Calculations on the band of the Si-O stretch of OH bonded to Al and Si (one mode per cell) at the reacting site before the step Al-O-H* + HfCl4 → Al-O-HfCl3* + HCl (earlier: AlMe3 monomer binds at O-H and loses Me as CH4, then H2O replaces the grafted group's Me with OH, releasing CH4 (twice)) on SiO2(101) (α-cristobalite, 4.9 single silanols/nm²) (A_cell = 1.6 nm²) with r²SCAN+rVV10 (remark: such values missed their lab check in r2SCAN+rVV10; less sure, as it couples to atoms that were held) yield a vibrational frequency in the harmonic approximation of 825 cm^-1 and a vibrational wavenumber in the harmonic approximation with hydrogen exchanged for deuterium of 792 cm^-1.